CSe2 (Pa-3), at 3 GPa
functional: r2SCAN+D3(BJ)
enthalpy difference with respect to the P42/mnm structure: -14.92 meV atom⁻¹

CO2 (Fm-3m), at 4 GPa
functional: RPA@r2SCAN
enthalpy difference with respect to the P42/mnm structure: 3673 meV atom⁻¹